Computed values

In4GaAlP6 in Pm, +1.5% uniaxial strain along [100] / HSE06@PBE / theoretical band gap 1.45 eV
CdPbI₄ in P3m1, under biaxial strain of +3.6% in the (0001) plane, other dimensions fixed / HSEsol (remark: doubtful: the step to a band edge, which was taken from another method's bands, may not hold here) / theoretical band gap 2.92 eV
MoNbC₂ in Pmm2, under biaxial strain of +1% in the (001) plane, other dimensions fixed / r2SCAN / theoretical band gap 0.00 eV
AlIn₂N₃ in P3m1 / r2SCAN / theoretical band gap 0.54 eV
TiMoS4 in P-6m2 / r2SCAN / theoretical band gap 0.00 eV
ZrCe₃O₈ in C2/m, (100) in-plane biaxial strain of +1.5% / HSE06 / theoretical band gap 3.62 eV
Hf₃Si₃N₈ in R3, strained +3.38% in shear between [0001] and [11̄00] / PBE0@PBE (remark: doubtful: the step to a band edge, which was taken from another method's bands, may not hold here) / theoretical band gap 4.75 eV
cubic CsSnBr3 in Pm-3m / PBEsol / theoretical band gap 0.26 eV
NiCo₇Fe₂ in P3m1 / PBE / theoretical band gap 0.00 eV
AlBN₂ in P6̄m2 / r²SCAN+D3(BJ) / theoretical band gap 2.93 eV
corundum-type gallium oxide, -1.5% uniaxial strain parallel to [11̄00] / PBEsol+D3 / theoretical band gap 2.74 eV; vs experiment: unstrained Ga2O3 (α, corundum, R-3c): band gap 5.1 eV
Pt₃Co₃Fe₂ in P4mm / RPBE / theoretical band gap 0.00 eV
AlFeLa₂O₆ in P4/mmm / HSE03 / theoretical band gap 2.04 eV
Sn4S5Se3, sheet / HSE06@PBE / theoretical band gap 1.68 eV
Pb₄S₃Se in R3̄m, [0001] axis strained by -2.4%, remaining dimensions unchanged / PBE0 / theoretical band gap 1.23 eV
SiGe₁₅ in P3m1 / WC / theoretical band gap 0.00 eV